Simulation summary

crystal  space group  case  theory  remark  isotropic ²⁷Al hyperfine coupling a [MHz]  axial ²⁷Al hyperfine coupling b (A∥ = a + 2b) [MHz]
AlN  -  Ga_Al-Ti_Al complex, charge 0, spin 1/2, about C1 symmetry, nucleus: Al with 4 N at 1.87 to 1.90 Å, 3.15 Å from the atom with the most spin  PBEsol on HSE06 geometries  the isotropic part lacks core polarization  16.0  1.25
theta-Al2O3  C2/m  vacancy of O next to a vacancy of O, charge +1, spin 1/2, on the O site with 3 Al at a mean 1.83 Å and the O site with 3 Al at a mean 1.79 Å, about C1 symmetry, nucleus: Al with 5 O at 1.84 to 1.96 Å, 3.48 Å from the atom with the most spin  r2SCAN on HSE06 geometries  this charge is never the stable one; the isotropic part lacks core polarization  71.1  7.29